Formula & Space group & Case & Functional & Remark & Result \\
\hline
Nb7Ni6 & R-3m & +2% uniaxial strain along [1-100] & r²SCAN & - & average volume per atom 14.4 Å3/atom \\
CClP & I4mm & - & r2SCAN+D3(BJ) & - & calculated direct band gap 3.642 eV \\
SrCa4MgS6 & C2/m & - & GGA-PBEsol & doubtful & effective mass of electrons 0.41 mₑ \\
SrGe2Te3 & Immm & - & HSE & - & calculated band gap Eg 1.18 eV \\